Computed values

Q: What does DD-PBE0 give for O vacancy in a-InGaZnO₄ (quench rate 3 K/ps) (structure 8, 168 atoms per cell, EF = EC, μ = ½E(O₂)) (remark: a learned potential made the glass; not checked against measurements; corrected for the glass's own relaxation)?
A: The lowest formation energy plus long-range migration barrier (charge +2) is 4.70 eV.

Task: estimate the rev-vdW-DF2 result for the band of the O-H stretch of OH bonded to Si (one mode per cell) at the reacting site after the step O-H* + SiH3(NiPr2) → O-SiH3* + HNiPr2 on amorphous SiO₂ surface with 4.1 OH groups per nm² (slab model with a cell area of 1.5 nm²) (remark: one small patch, and a learned potential made the glass; the product may have lower forms).
Answer: mean length of the stretching bonds 0.976 Å